{"formula": "BiSbSe2Te", "sg": "P2/m", "xc": "LDA", "shear modulus (Hill average) [GPa]": 27.60, "Young's modulus (Hill average) [GPa]": 68.78, "Poisson's ratio (Hill average)": 0.246}
{"formula": "SnZnSSe", "sg": "R3m", "xc": "rev-vdW-DF2", "lattice constant a [Å]": 3.892, "lattice constant c [Å]": 23.87}
{"formula": "TaNb5P6", "sg": "Imm2", "case": "(010)-oriented surface, 5.0 Å film", "xc": "PBE", "surface energy [J/m²]": 2.65}
{"formula": "P4Te3", "sg": "R-3m", "case": "neutral Va(P) defect (6-fold site), 28-atom cell", "xc": "PBE+D3(BJ)", "mean outward shift of the defect site's first shell of neighbours [Å]": -0.084, "largest shift of a host atom [Å]": 0.581}
{"formula": "PtNiSi2", "sg": "Pmn2_1", "case": "(010)-oriented surface, 5.4 Å film", "xc": "PBE", "surface energy [J/m²]": 1.72}
{"formula": "Mg3ZnO4", "sg": "P3m1", "case": "(11-20)-oriented surface, 6.6 Å film", "xc": "WC", "remark": "doubtful: it includes the strain energy of another functional's geometry", "surface energy [J/m²]": 1.41}
{"formula": "rock-salt barium monosulfide", "sg": "Fm-3m", "case": "(001)-oriented surface, 16.1 Å film", "xc": "PBE+D3(BJ)", "electron affinity [eV]": 2.16, "experiment": "BaS (cubic, Fm-3m): electron affinity = 0.84 eV (800 K)"}
{"formula": "gahnite (zinc aluminate)", "case": "neutral Li(i) defect, 28-atom cell, from the pure elements", "xc": "MACE-MPA-0 (machine-learned potential)", "remark": "doubtful", "formation energy [eV]": 0.84}